Calculated properties

crystal  symmetry  method  remark  ΔE_mix vs. I4/mmm BaO₂ and I4/mmm SrO₂ [meV/atom]
ordered Ba₀.₅Sr₀.₅O₂  Cmmm  r²SCAN+D3(BJ)  doubtful: it includes the strain energy of another functional's geometry  34.06